{"formula": "Sb2InGaS6", "sg": "R3", "xc": "PET-OMat-S (machine-learned potential)", "remark": "doubtful: the cell and its end members may not have kept one structure", "mixing energy relative to SbInS3 and SbGaS3 in the R3c structure [meV atom⁻¹]": 4.980}